DFT results

crystal; space group; functional; result
AlSbO4; Cmmm; r2SCAN+SOC; "valence-band spin-splitting energy 0.00 meV; α (VB spin splitting) 0.00 eV Å; conduction-band spin splitting Δ_c 0.00 meV; conduction-band spin-splitting coefficient α 0.00 eV Å"
GaScS2; P6_3/mmc; r2SCAN+SOC; "valence-band spin-splitting energy 0.00 meV; α (VB spin splitting) 0.00 eV Å; conduction-band spin splitting Δ_c 0.00 meV; conduction-band spin-splitting coefficient α 0.00 eV Å"
TlAsO3; R-3; r2SCAN+SOC; "valence-band spin-splitting energy 0.00 meV; α (VB spin splitting) 0.00 eV Å; conduction-band spin splitting Δ_c 0.00 meV; conduction-band spin-splitting coefficient α 0.00 eV Å"
FeAsSe; P21/c; r2SCAN+SOC; "valence-band spin-splitting energy 0.00 meV; α (VB spin splitting) 0.00 eV Å; conduction-band spin splitting Δ_c 0.00 meV; conduction-band spin-splitting coefficient α 0.00 eV Å"
C20H16Cl2O4S2; P-1; r2SCAN+SOC; "valence-band spin-splitting energy 0.00 meV; α (VB spin splitting) 0.00 eV Å; conduction-band spin splitting Δ_c 0.00 meV; conduction-band spin-splitting coefficient α 0.00 eV Å"
YAgSeS; R-3m; r2SCAN+SOC; "valence-band spin-splitting energy 0.00 meV; α (VB spin splitting) 0.00 eV Å; conduction-band spin splitting Δ_c 0.00 meV; conduction-band spin-splitting coefficient α 0.00 eV Å"
SnZnLi2O4; Pc; r2SCAN+SOC; "valence-band spin-splitting energy 0.00 meV; conduction-band spin splitting Δ_c 0.00 meV"
Tl2Ni3PtSe6; P-3m1; r2SCAN+SOC; "valence-band spin-splitting energy 0.00 meV; α (VB spin splitting) 0.00 eV Å; conduction-band spin splitting Δ_c 0.00 meV; conduction-band spin-splitting coefficient α 0.00 eV Å"
C14H15N5O; P-1; r2SCAN+SOC; "valence-band spin-splitting energy 0.00 meV; α (VB spin splitting) 0.00 eV Å; conduction-band spin splitting Δ_c 0.00 meV; conduction-band spin-splitting coefficient α 0.00 eV Å"
Ga8O18B4; Cm; r2SCAN+SOC; "valence-band spin-splitting energy 0.00 meV; conduction-band spin splitting Δ_c 0.00 meV"
elpasolite-type N2H8NaInF6; -; r2SCAN+SOC; "valence-band spin-splitting energy 0.00 meV; α (VB spin splitting) 0.00 eV Å; conduction-band spin splitting Δ_c 0.00 meV; conduction-band spin-splitting coefficient α 0.00 eV Å"
K2CaCu2Cl6; C2/m; r2SCAN+SOC; "valence-band spin-splitting energy 0.00 meV; α (VB spin splitting) 0.00 eV Å; conduction-band spin splitting Δ_c 0.00 meV; conduction-band spin-splitting coefficient α 0.00 eV Å"
In5AgTe8; P-42m; r2SCAN+SOC; "valence-band spin-splitting energy 0.00 meV; α (VB spin splitting) 0.23 eV Å; conduction-band spin splitting Δ_c 0.00 meV; conduction-band spin-splitting coefficient α 0.11 eV Å"
Zn(NH3)CO3; Pna2_1; r2SCAN+SOC; "valence-band spin-splitting energy 0.00 meV; conduction-band spin splitting Δ_c 0.00 meV"
InTlP2S6; P-1; r2SCAN+SOC; "valence-band spin-splitting energy 0.00 meV; α (VB spin splitting) 0.00 eV Å; conduction-band spin splitting Δ_c 0.00 meV; conduction-band spin-splitting coefficient α 0.00 eV Å"
Na2BeGeCl6; R3; r2SCAN+SOC; "valence-band spin-splitting energy 3 meV; conduction-band spin splitting Δ_c 7 meV; conduction-band spin-splitting coefficient α 0.09 eV Å"